interfacial S in the Cu(111)/Si3N4(0001) coincidence interface (beta polymorph of Si3N4) (1 solute per 0.50 nm², 9:1 surface unit cell match, twist angle 0°, Si3N4 strain -0.3% and -0.3%) was studied in RPBE (remark: not checked against measurements; an idealized interface, with no sites tried inside the Si3N4), where its segregation energy from a substitutional site in bulk Cu (negative if bound) (most stable site) equals -1.08 eV.

A vacancy of Ga next to a vacancy of P in zinc-blende GaP in F-43m (charge +2, spin 1, about Cs symmetry, nucleus: P with 4 Ga at 2.36 to 2.37 Å, 7.63 Å from the atom with the most spin, mean of 2 alike) was studied in r2SCAN on HSE06 geometries, where its net spin on the atom (in its Voronoi cell) equals 0.035 electrons.

Tetrakis(dimethylamido)hafnium adsorbed on W(110)-(2×1)-O (0.5 ML, threefold hollow sites) (in-plane cell area 1.13 nm²) was studied in transition-state theory on rev-vdW-DF2//r2SCAN+rVV10 (remark: not checked against measurements; the adsorbed molecule has a nearly broken bond), where its Arrhenius activation energy of molecular desorption (250 °C) equals 2.31 eV, its log10 of the rate constant of molecular desorption in s⁻¹ (150 °C) equals -3.4, its log10 of the rate constant of molecular desorption in s⁻¹ (250 °C) equals 1.8, its log10 of the rate constant of molecular desorption in s⁻¹ (350 °C) equals 5.4 and its log10 of the rate constant of molecular desorption in s⁻¹ (450 °C) equals 7.9.

Within HSE06, missing oxygen atom in amorphous In-Ga-Zn oxide with In, Ga and Zn in the atomic ratio 2:1:2 (161-atom supercell, sample 3) (remark: a learned potential made the glass; not checked against measurements; the RPA puts such levels lower in energy) is found to have a transition level below conduction band (+2/0, between each charge's most stable site) of -0.21 eV.

the gas-phase reaction Sn(OMe)4 + H2O → Sn(OH)(OMe)3 + MeOH was studied in transition-state theory on ωB97M-V//PBE0-D3(BJ) (remark: not checked against measurements; the saddle lies below the separated products; the reactants first form a complex; the barrier from the reactants' complex may be much higher), where its log10 of the rate per molecule in s⁻¹ under 100 Pa of the co-reactant (200 °C) equals 3.4, its log10 of the rate per molecule in s⁻¹ under 100 Pa of the co-reactant (300 °C) equals 3.2 and its log10 of the rate per molecule in s⁻¹ under 100 Pa of the co-reactant (400 °C) equals 3.1.

Within r2SCAN+rVV10, a freestanding HfO2 membrane with (101) faces and 8 cation layers, derived from the polar oIII polymorph (Pca2_1) (polarization along c, H2O adsorbed on both sides, 5 per side per 36 Å² surface cell) (remark: not checked against measurements; it may have no barrier to the lower form; only metastable) is found to have a mean bond length in cation layer 7 (counted from the polarization's positive face) of 2.127 Å and a mean bond length in cation layer 8 (counted from the polarization's positive face) of 2.123 Å.

Within LAK + Landauer transport, interstitial F at the Σ3 (112)[1-10] symmetric tilt grain boundary in CsCl-type NiAl (2.49 solute atoms per nm²) (remark: the same calculation in r2SCAN missed its lab check on pure metals' clean boundaries; the solute changed the boundary's structure; may not be converged) is found to have a specific resistance added to the clean boundary's of 0.158 fΩ m², a specific resistance of 0.464 fΩ m², a mean electron reflection probability of 32.7 % and a Landauer conductance per area of 0.7037 ×10¹⁵ S/m².

An In atom (bonded to 5 O; 3.60 Å from the defect) at an O vacancy holding one H (charge +1; as H on metal; the missing O was bonded to 2 In, 1 Ga and 1 Zn; nearest metals Ga at 1.8 Å, Zn at 2.0 Å, In at 2.5 Å, In at 3.1 Å and In at 3.7 Å) in amorphous InGaZnO4 of low density (5.24 g/cm³) was studied in LAK on r2SCAN geometries (remark: such values missed their lab check, which had only other elements; a learned potential made the glass), where its quadrupole coupling C_Q of ¹¹⁵In equals -191 MHz.

Within DLPNO-CCSD(T)/CBS//B3LYP-D4 plus ωB97M-V/SMD solvation with no outer waters and a literature proton hydration energy, the aqueous deprotonation with ligand loss [Cd(HO2)(H2O)5]⁺ → [Cd(H2O2)(OH)2(H2O)2] + H2O + H⁺ (ligand, in any protonation state: peroxide) (remark: the same calculation in ωB97M-V/SMD missed its lab check; the method's mean absolute error on like measurements is 4.4 log units; a structure keeps a stray imaginary mode) is found to have a pKa at 25 °C of 10.5.

a Ti vacancy in a stack of amorphous SiO2 between TiN(001) electrodes with 1.7 more O per nm² (electrode surface layer at interface 1, local coordination 5×N, areal concentration 8.6×10¹³ cm⁻²) was studied in LAK (remark: one site in one model; only its sign was checked against measurements), where its shift of the electron barrier (positive if the effective work function rises) equals 0.09 eV.

the gas-phase reaction Pd(PMe3)2 → Pd(PMe3) + PMe3 was studied in ωB97M-V//PBE0-D3(BJ) (remark: not checked against measurements), where its bond dissociation enthalpy at 298 K equals 147.5 kJ/mol, its Gibbs energy of reaction at 298 K and 1 bar equals 103 kJ/mol, its Gibbs energy of reaction at 500 K and 1 bar equals 69 kJ/mol and its Gibbs energy of reaction at 700 K and 1 bar equals 36 kJ/mol.

the aqueous cleavage of the Si-O bond of Si(OH)3-OAl(OH)3⁻ (a cluster model of a silicate of Al) by OH⁻ (with 3 extra explicit water molecules and 1 M etchant, via an associative route) was studied in ωB97M-V/C-PCM//B3LYP-D4 (remark: this method missed its lab check; continuum solvation is poor at so high a charge; the metal has fewer neighbors than in many solids, so may react far more easily than its film; the metal may hold too few waters; forms with a further bridge, which can be much lower, were left out), where its Gibbs energy barrier at 25 °C (largest rise from the reactants or any minimum reached first) equals 72.6 kJ/mol and its log10 of the Eyring rate per bond in s⁻¹ (25 °C, 1 mol/L of etchant) equals 0.1.

Within transition-state theory on optB88-vdW//r2SCAN+rVV10, ethanol adsorbed on Si(100)-(2×1):H with one H per dimer atom (1.18 nm² periodic slab, gas held at 10 Pa) (remark: not checked against measurements) is found to have a log10 of the equilibrium fractional coverage by the intact molecule, ignoring reactions (250 °C) of -8.1.

The reaction Si-O + H2 → Si-H + H-O of one molecule with one Si-O bond in FSG (SiOF) with 7 at.% F (modeled as Si36F8O68) (at one 1.63 Å bond picked for a low product, with the attacked Si bonded to 4 O, and the leaving O to 2 Si at an angle of 123° to the bond, in the product) was studied in r2SCAN+rVV10 (remark: the glass is a bond-switching model), where its Bader charge of the attacked Si equals 3.12 e, its Bader charge of the leaving O equals -1.48 e, its Bader charge of the molecule's attacking H equals -0.64 e and its Bader charge of the transferred H equals 0.66 e.

The reaction C2H3O2* + H2O → AcOH + OH* at a full inhibitor layer of acetic acid (bound by AcOH + OH* → C2H3O2* + H2O; 0.7 per nm²) on SiOCH, modeled as methylated amorphous SiO2 with 2.8 Si-CH3 and 1.4 OH per nm² (1.45 nm² periodic slab, gas held at 10 Pa) was studied in transition-state theory on HSE06-D3(BJ)//r2SCAN+rVV10 (remark: r2SCAN+rVV10 missed its lab check on layers' densities and losses; one patch of a glass that a learned potential made; the slab may have a lower form), where its log10 of the net rate per site in s⁻¹, ignoring competing reactions (150 °C) equals -1.1, its log10 of the net rate per site in s⁻¹, ignoring competing reactions (250 °C) equals -1.0, its log10 of the net rate per site in s⁻¹, ignoring competing reactions (350 °C) equals -0.9 and its log10 of the net rate per site in s⁻¹, ignoring competing reactions (450 °C) equals -0.8.

the gas-phase dissociation CoCp(OH2) → Co(OH2) + Cp was studied in ωB97M-V//ωB97X-D3(BJ) (remark: not checked against measurements), where its bond dissociation energy at 0 K equals 3.25 eV.

the gas-phase reaction SiH2(CO) → SiH2 + CO was studied in ωB97M(2)//PBE0-D3(BJ) (remark: not checked against measurements), where its bond dissociation enthalpy at 298 K equals 97.1 kJ/mol.

Within r2SCAN, O_i in amorphous In2O3 (per-site values, averaged) (remark: a learned potential made the glass; not checked against measurements, and a related check on crystals missed) is found to have a transition level above valence band (0/-2) of 0.64 eV.

aluminum adatom on free-standing single-layer 1T-ZrSe2 was studied in rev-vdW-DF2 (remark: depends on the cell's size; not checked against measurements), where its binding energy of the free neutral atom to the sheet (positive if bound) equals 2.73 eV.

Within r2SCAN-D4/SMD//B3LYP-D4, the aqueous cleavage of the B-N bond of B(OH)2-NHB(NH2)2 (a cluster model of boron nitride) by acid hydrolysis with H3O⁺ (with 3 extra explicit water molecules and 1 M etchant, via an associative route) (remark: this method missed its lab check) is found to have a Gibbs energy barrier at 25 °C (largest rise from the reactants or any minimum reached first) of 45.9 kJ/mol and a log10 of the Eyring rate per bond in s⁻¹ (25 °C, 1 mol/L of etchant) of 4.8.

polar orthorhombic (Pca21) ZrO2 with Ge on 6.25% of the cation sites (clamped to the polar phase's (111) plane at -1% biaxial strain, in its own lowest orientation, one quasi-random Zr30Ge2O64 cell) was studied in r2SCAN (remark: not checked against measurements), where its shortest edge of the pseudocubic cell equals 5.035 Å, its middle edge of the pseudocubic cell equals 5.056 Å and its longest edge of the pseudocubic cell equals 5.308 Å.

perovskite SrHfO3 with 2 Ga substituting for Hf and 1 O vacancy per 8 formula units (lowest arrangement found, stress-free, space group Amm2, pseudocubic axes a ≤ b ≤ c) was studied in PBEsol (remark: not checked against measurements; its symmetry isn't settled), where its lattice constant a equals 4.023 Å, its lattice constant b equals 4.023 Å, its lattice constant c equals 4.036 Å, its volume per formula unit equals 65.32 Å³, its mean bond angle at the anions that join octahedra equals 159.8 degrees and its largest deviation of a cell angle from 90° equals 0.1 degrees.

Within rev-vdW-DF2 on r2SCAN+rVV10 geometries, one He atom in low-k organosilicate glass (SiCOH) with a 1:1 CH3:Si ratio (Si22C22O33H66 supercell) (at the limiting aperture of a single model cell, centered 1.73 Å from the closest atom of the undeformed glass, with a nearest contact of 2.23 Å from diffusant He to network H) (remark: not checked against measurements; the glass is a bond-switching model) is found to have a barrier to permeation (highest point of the easiest path through the glass, relative to the free gas) of 0.08 eV and a barrier to diffusion (highest point of the easiest path through the glass, relative to the lowest site) of 0.12 eV.

NCCHO(ads) on Cu(111) was studied in rev-vdW-DF2, where its zero-point energy change on adsorption equals 0 eV, its net Bader charge on the adsorbate equals -0.69 e, its work function change on adsorption (one adsorbate per 0.9 nm²) equals -0.35 eV and its highest harmonic wavenumber of the adsorbate equals 2911 cm-1.